Simulation summary

When a random alloy of YTi0.75V0.25O3 (Pnma) is calculated with r2SCAN+U, the ΔH_mix is -1.2 meV atom⁻¹, the regular-solution interaction parameter is -0.031 eV per shared site, the net spin magnetization is 0.25 μB/atom, the density ρ is 5.33 g/cm3 and the (V − V_Vegard)/V_Vegard is 0.2 %. When dilute oxygen on the boron site in CrB-type VB is calculated with r²SCAN (remark: with a chemical potential of -1.53 eV for the replaced atom), the solution energy referenced to the solute's elemental chemical potential is -1.03 eV. When a cadmium antisite on the zinc site in Cd3ZnTe4 (P-43m, #215) (in the growth that favours it most) is calculated with r2SCAN+rVV10 with HSE06 band edges, the energy of defect formation with the Fermi level at the gap centre is -0.04 eV. When a (001) slab of Bi2InS4Cl (C2/m, #12) (half a plane of Cl termination above S, from the bulk band edges) is calculated with HSE, the E_vac − E_CBM is 5.09 eV. When aluminum on the silicon site adjacent to aluminum on the silicon site in ZrSiO4 (I4_1/amd, #141) is calculated with HSE (remark: the host may rearrange around Al_Si–Al_Si(+1)), the (+/0) thermodynamic transition level above the valence band edge is 0.42 eV and the (+/0) thermodynamic transition level below the conduction band edge is 6.03 eV. When Pd and Si on each other's sites in Pd6Si5 (P21/m) (charge: 0) is calculated with r²SCAN, the formation energy of a close antisite pair is 1.27 eV. We ran r²SCAN on the (101) surface of TiAu4 (I4/m) (ending in half a plane of Au over Ti) and found that its work function is 4.20 eV. We ran r²SCAN on oxygen-vacancy-assisted migration of oxygen-site sulfur in In2O3 (Ia-3, #206) (bixbyite, q = +2) and found that its 3D migration barrier is 2.41 eV and its highest transition-state energy among solute hops is 2.29 eV. When a (10-11) slab of BaGe4O9 (P321, #150) (half a plane of O termination above Ge, from the bulk band edges) is calculated with HSE, the E_vac − E_CBM is 3.55 eV. When a native zinc interstitial in zinc-blende ZnO is calculated with r2SCAN with HSE06 band edges (remark: further charges may be stable), the (2+/+) thermodynamic transition level above the valence band edge is 2.28 eV, the (2+/+) thermodynamic transition level below the conduction band edge is 0.12 eV, the (+/0) thermodynamic transition level above the valence band edge is 2.37 eV and the (+/0) thermodynamic transition level below the conduction band edge is 0.03 eV. When a (101) slab of D022 NbNi3 (half a plane of Ni termination above Ni and Nb) is calculated with r²SCAN, the directionally averaged tensile surface stress is 2.1 N/m. We ran r²SCAN on the (107) surface of Ce3Rh4Si4 (Immm) (ending in Rh over Rh and Si) and found that its atom-projected moment m of the Ce atoms closest to the surface is 0.92 μ_B. We ran r²SCAN on gold interstitial migration in WSe2 (P6_3/mmc, #194) (bulk 2H, q = +1) (remark: r2SCAN's barrier changed by -0.12 eV from the smaller supercell to the larger, so it may not be converged in the cell's size) and found that its E_m in the (0 0 1) plane is 0.42 eV. We ran r²SCAN on a single platinum impurity atom in CsCl-type RuSi (remark: it replaces Ru; with a chemical potential of -0.78 eV for the replaced atom) and found that its solution energy referenced to the solute's elemental chemical potential is 0.81 eV. When Te vacancy in Zn2TeSe (P3m1) is calculated with DD-RSH-CAM (remark: further charges may be stable), the (2+/0) thermodynamic transition level above the valence band edge is 0.62 eV and the (2+/0) thermodynamic transition level below the conduction band edge is 1.35 eV. When As on Te's site next to As on Te's site in zinc-blende CdTe (F-43m) is calculated with HSE, the complex binding energy for Fermi level in the middle of the gap (positive = bound) is -0.31 eV and the complex binding energy for Fermi level at the conduction band minimum (positive = bound) is -0.31 eV.